Ga₃ScO₆ (space group Cm, no. 8), V(Ga) (q = 0) (site 1 of 3), 30-atom cell by r²SCAN -> net μ_spin per cell 3 Bohr magnetons, highest spin moment of any atom 0.740 Bohr magnetons
Ge2SbAlTe5 (space group P3m1), I substituting for Te (next to 6 Ge), 1 in 20 by LDA (remark: doubtful) -> net μ_spin per cell 0.004 Bohr magnetons, highest spin moment of any atom 0.000 Bohr magnetons